Crystal	Symmetry	Theory	Absorption of a small sphere in water (400 to 700 nm) [μm²/μm³]	Absorption of a small sphere in water (700 to 1350 nm) [μm²/μm³]
Sc3Zr2Bi3	P63/mcm	r²SCAN	14	7.2
Rh₄La₃Ge₂	C2/m	r²SCAN	14	4.4
Zn₂Cu₃La₂	Cmcm	r²SCAN	21	4.3
Sn₆Ta₆Zr	P6/mmm	r²SCAN	13	4.5
YCrC2	P63/mmc	r²SCAN	17	7.1
BiAu₂Ba₂As	P6̄m2	r²SCAN+rVV10	14	2.6
ZnAuPd	Cm	r²SCAN	21	4.6
TiAlSi	Cmcm	r²SCAN	12	4.9
YRh4P2	P42/mnm	r²SCAN	17	4.0
LaAsSe	Pnma	r²SCAN+rVV10	8.4	3.0
Sn₂RuY₂	C2/m	r²SCAN	17	5.8
Sm₅Si₃C	P6₃/mcm	r²SCAN	16	6.6